First-principles data

A Ga atom (neighbours O at 1.82, 1.85 and 1.89 Å; nearest metal Zn at 3.16 Å; 1.84 Å from the defect) with the most spin in its sphere at an O vacancy (charge +1; the missing O was bonded to 2 In, 1 Ga and 1 Zn; nearest metals Ga at 1.8 Å, Zn at 2.3 Å, In at 2.4 Å, In at 3.1 Å and Ga at 3.7 Å) in amorphous InGaZnO4 with a low mass density of 5.24 g cm⁻³ was studied in LAK on r²SCAN geometries (remark: not checked against measurements; a learned potential made the glass; the isotropic part lacks core polarization; this form is never the stable one in HSE06), where its isotropic hyperfine parameter for ⁶⁹Ga equals 2026 MHz, its ⁶⁹Ga principal HFCC (smallest in magnitude) equals 1960 MHz, its intermediate-magnitude principal value of the ⁶⁹Ga hyperfine tensor equals 1961 MHz and its ⁶⁹Ga hyperfine tensor eigenvalue of greatest magnitude equals 2157 MHz.
Within DFT (r2SCAN), a Ga atom (neighbours O at 1.81, 1.84, 1.85 and 1.91 Å; nearest metal Ga at 3.05 Å; 2.23 Å from the defect) at an O vacancy (charge +1; the missing O was bonded to 3 Ga; nearest metals Ga at 1.9 Å, Ga at 2.2 Å, Ga at 2.6 Å, Ga at 2.7 Å and Ga at 2.9 Å) in amorphous Ga2O3 (remark: not checked against measurements; a learned potential made the glass; this method's Ga and In couplings were 30 to 70% too small in two measured radicals; the isotropic part lacks core polarization; this form is never the stable one in HSE06) is found to have an isotropic hyperfine parameter for ⁶⁹Ga of 54.0 MHz, a ⁶⁹Ga principal HFCC (smallest in magnitude) of 51.7 MHz, an intermediate-magnitude principal value of the ⁶⁹Ga hyperfine tensor of 51.8 MHz and a ⁶⁹Ga hyperfine tensor eigenvalue of greatest magnitude of 58.6 MHz.
A Ga atom (neighbours O at 1.87, 1.91, 2.01 and 2.17 Å; nearest metal Ga at 2.73 Å; 1.85 Å from the defect) with the most spin in its sphere at an O vacancy holding one H (charge 0; as H on metal; the missing O was bonded to 3 Ga and 1 Zn; nearest metals Ga at 1.6 Å, Ga at 1.9 Å, Ga at 2.3 Å, Zn at 2.7 Å and Ga at 3.4 Å) in amorphous Ga-Zn oxide (Ga:Zn = 5:1) was studied in HSE06 on r²SCAN geometries (remark: not checked against measurements; a learned potential made the glass; this method's Ga and In couplings were 30 to 70% too small in two measured radicals; the isotropic part lacks core polarization; this form is never the stable one in HSE06), where its isotropic hyperfine parameter for ⁶⁹Ga equals 2149 MHz, its ⁶⁹Ga principal HFCC (smallest in magnitude) equals 2081 MHz, its intermediate-magnitude principal value of the ⁶⁹Ga hyperfine tensor equals 2084 MHz and its ⁶⁹Ga hyperfine tensor eigenvalue of greatest magnitude equals 2282 MHz.